Computed values

With PBEsol on r²SCAN+rVV10 geometries, we obtain for an isolated slab with 6 metal-atom layers built from bulk P21/c Hf0.5Zr0.5O2 in the (001) orientation (Hf/Zr alternating planes, 2×1 cell, bare surfaces, 2 Lu_Hf and 1 V_O per 53 Å² cell, dopants in the surface cation layer of the face whose vacuum level was lower before doping) (remark: the same calculation in r2SCAN+rVV10 missed its lab check) a Lu dopant segregation energy referenced to the mid-film position, negative for favorable segregation of -0.604 eV per Lu.
With one-shot HSE06 on r²SCAN+rVV10 orbitals and geometries, we obtain for a free-standing (101) film of 6 cation layers cut from tetragonal (P42/nmc) ZrO2 (indexed on a 3.6 × 3.6 × 5.2 Å cell, bare, doped with 2 Lu for Zr and 1 O vacancy per 45 Å² cell, dopants in the outermost cation layer) (remark: the same calculation in r2SCAN+rVV10 missed its lab check; the doped film is only metastable with the dopants in the middle) a Lu dopant segregation energy referenced to the mid-film position, negative for favorable segregation of -0.402 eV per Lu.